Computed values

[r²SCAN] Cu2 La4 Pd5 [P2/m]: modulus of elasticity in shear = 24.3 GPa, elastic modulus = 66.3 GPa, Poisson's ratio ν = 0.37, mass density = 8.27 g/cm³, bulk modulus = 82.1 GPa, elastic anisotropy index Aᵁ = 0.25
[r2SCAN+rVV10] Ba1 Cl6 Cs2 Cu2 [C2/m]: E_hull = 76 meV per atom, energy of cohesion = 3.66 eV per atom, mass density = 3.54 g/cm³
[HSE06] Tl4Nd3TmS8 [R-3m] (remark: 4f levels left out): theoretical E_gap = 2.0 eV
[r2SCAN+rVV10] FrSnS3 [P-1]: volume = 31 Å3/atom
[r2SCAN+rVV10] Sn2 Sr1 Te3 [Immm]: incompressibility = 42 GPa
[r²SCAN] Al1 Au2 Cu1 [P4/mmm]: mean Bader basin volume V_Bader of Au = 21.4 Å^3, mean Bader basin volume V_Bader of Cu = 11.2 Å^3, mean Bader basin volume V_Bader of Al = 6.8 Å^3
[r²SCAN] Na2 O6 Pb1 Te1 [Pnn2]: mean Bader basin volume V_Bader of Na = 8.2 Å^3, mean Bader basin volume V_Bader of Pb = 14.5 Å^3, mean Bader basin volume V_Bader of Te = 8.8 Å^3, mean Bader basin volume V_Bader of O = 15.3 Å^3
[r²SCAN] Fe2 Ni5 V1 [Fmm2]: N(EF) = 0.76 per eV per atom